{"compound": "Al8AgY3", "space_group": "No. 160", "method": "r²SCAN", "bare plasma frequency ωpl [eV]": 3.01, "RMS Fermi velocity [×10⁵ m/s]": 3.68, "figure of merit ρ0λ [×10⁻¹⁶ Ω m²]": 21.5, "minimum plasma frequency [eV]": 2.41, "Drude plasma energy (maximum over directions) [eV]": 3.28, "best-axis ρλ [×10⁻¹⁶ Ω m²]": 18.7}
{"compound": "AuLaSe", "space_group": "No. 129", "method": "r2SCAN+rVV10", "bare plasma frequency ωpl [eV]": 1.59, "RMS Fermi velocity [×10⁵ m/s]": 3.90, "figure of merit ρ0λ [×10⁻¹⁶ Ω m²]": 84.7, "minimum plasma frequency [eV]": 0.91, "Drude plasma energy (maximum over directions) [eV]": 1.84, "best-axis ρλ [×10⁻¹⁶ Ω m²]": 66.7}
{"compound": "SnNiGd", "space_group": "No. 62", "method": "r²SCAN", "bare plasma frequency ωpl [eV]": 2.84, "RMS Fermi velocity [×10⁵ m/s]": 3.12, "figure of merit ρ0λ [×10⁻¹⁶ Ω m²]": 20.3, "minimum plasma frequency [eV]": 2.11, "Drude plasma energy (maximum over directions) [eV]": 3.75, "best-axis ρλ [×10⁻¹⁶ Ω m²]": 11.3}
{"compound": "W3Ta", "space_group": "No. 123", "method": "r²SCAN", "bare plasma frequency ωpl [eV]": 6.64, "RMS Fermi velocity [×10⁵ m/s]": 9.10, "figure of merit ρ0λ [×10⁻¹⁶ Ω m²]": 11.1, "minimum plasma frequency [eV]": 6.54, "Drude plasma energy (maximum over directions) [eV]": 6.81, "best-axis ρλ [×10⁻¹⁶ Ω m²]": 10.6}
{"compound": "PdFrTe", "space_group": "No. 12", "method": "r2SCAN+rVV10", "bare plasma frequency ωpl [eV]": 2.71, "RMS Fermi velocity [×10⁵ m/s]": 5.90, "figure of merit ρ0λ [×10⁻¹⁶ Ω m²]": 41.6, "minimum plasma frequency [eV]": 0.22, "Drude plasma energy (maximum over directions) [eV]": 4.37, "best-axis ρλ [×10⁻¹⁶ Ω m²]": 16.5}
{"compound": "Fe3NiBa4O12", "space_group": "No. 166", "method": "r2SCAN+U", "bare plasma frequency ωpl [eV]": 0.86, "RMS Fermi velocity [×10⁵ m/s]": 1.64, "figure of merit ρ0λ [×10⁻¹⁶ Ω m²]": 114, "minimum plasma frequency [eV]": 0.71, "Drude plasma energy (maximum over directions) [eV]": 0.93, "best-axis ρλ [×10⁻¹⁶ Ω m²]": 104}
{"compound": "Cu3PdY2", "space_group": "No. 69", "method": "r²SCAN", "bare plasma frequency ωpl [eV]": 4.68, "RMS Fermi velocity [×10⁵ m/s]": 4.90, "figure of merit ρ0λ [×10⁻¹⁶ Ω m²]": 12.3, "minimum plasma frequency [eV]": 3.96, "Drude plasma energy (maximum over directions) [eV]": 5.08, "best-axis ρλ [×10⁻¹⁶ Ω m²]": 11.0}
{"compound": "InNi4Sr2Ge3", "space_group": "No. 115", "method": "r²SCAN", "bare plasma frequency ωpl [eV]": 4.17, "RMS Fermi velocity [×10⁵ m/s]": 4.33, "figure of merit ρ0λ [×10⁻¹⁶ Ω m²]": 12.8, "minimum plasma frequency [eV]": 3.35, "Drude plasma energy (maximum over directions) [eV]": 4.53, "best-axis ρλ [×10⁻¹⁶ Ω m²]": 10.6}
{"compound": "La2Ni5Zn5", "space_group": "Pmmm", "method": "r²SCAN", "bare plasma frequency ωpl [eV]": 4.28, "RMS Fermi velocity [×10⁵ m/s]": 4.35, "figure of merit ρ0λ [×10⁻¹⁶ Ω m²]": 12.3, "minimum plasma frequency [eV]": 3.13, "Drude plasma energy (maximum over directions) [eV]": 5.82, "best-axis ρλ [×10⁻¹⁶ Ω m²]": 7.36}
{"compound": "Pt2PdMn", "space_group": "No. 139", "method": "r²SCAN", "bare plasma frequency ωpl [eV]": 4.22, "RMS Fermi velocity [×10⁵ m/s]": 2.93, "figure of merit ρ0λ [×10⁻¹⁶ Ω m²]": 9.92, "minimum plasma frequency [eV]": 3.24, "Drude plasma energy (maximum over directions) [eV]": 4.64, "best-axis ρλ [×10⁻¹⁶ Ω m²]": 8.67}
{"compound": "PtMg2Sr", "space_group": "No. 63", "method": "r²SCAN", "bare plasma frequency ωpl [eV]": 4.20, "RMS Fermi velocity [×10⁵ m/s]": 5.41, "figure of merit ρ0λ [×10⁻¹⁶ Ω m²]": 17.6, "minimum plasma frequency [eV]": 3.32, "Drude plasma energy (maximum over directions) [eV]": 5.08, "best-axis ρλ [×10⁻¹⁶ Ω m²]": 13.2}
{"compound": "WAl", "space_group": "Fd-3m", "method": "r²SCAN", "bare plasma frequency ωpl [eV]": 2.95, "RMS Fermi velocity [×10⁵ m/s]": 5.30, "figure of merit ρ0λ [×10⁻¹⁶ Ω m²]": 33.6}
{"compound": "PtRh4B2", "space_group": "No. 46", "method": "r²SCAN", "bare plasma frequency ωpl [eV]": 3.49, "RMS Fermi velocity [×10⁵ m/s]": 2.38, "figure of merit ρ0λ [×10⁻¹⁶ Ω m²]": 10.9, "minimum plasma frequency [eV]": 2.91, "Drude plasma energy (maximum over directions) [eV]": 4.09, "best-axis ρλ [×10⁻¹⁶ Ω m²]": 8.66}
{"compound": "Zn15Ag2Y2", "space_group": "No. 166", "method": "r²SCAN", "bare plasma frequency ωpl [eV]": 4.25, "RMS Fermi velocity [×10⁵ m/s]": 5.63, "figure of merit ρ0λ [×10⁻¹⁶ Ω m²]": 16.6, "minimum plasma frequency [eV]": 3.93, "Drude plasma energy (maximum over directions) [eV]": 4.83, "best-axis ρλ [×10⁻¹⁶ Ω m²]": 13.0}
{"compound": "La2CaBa3Te6", "space_group": "No. 12", "method": "r2SCAN+rVV10", "bare plasma frequency ωpl [eV]": 2.99, "RMS Fermi velocity [×10⁵ m/s]": 5.78, "figure of merit ρ0λ [×10⁻¹⁶ Ω m²]": 32.5, "minimum plasma frequency [eV]": 2.84, "Drude plasma energy (maximum over directions) [eV]": 3.06, "best-axis ρλ [×10⁻¹⁶ Ω m²]": 30.9}
{"compound": "PtPd2Ti", "space_group": "No. 38", "method": "r²SCAN", "bare plasma frequency ωpl [eV]": 2.45, "RMS Fermi velocity [×10⁵ m/s]": 3.41, "figure of merit ρ0λ [×10⁻¹⁶ Ω m²]": 36.1, "minimum plasma frequency [eV]": 2.40, "Drude plasma energy (maximum over directions) [eV]": 2.54, "best-axis ρλ [×10⁻¹⁶ Ω m²]": 30.3}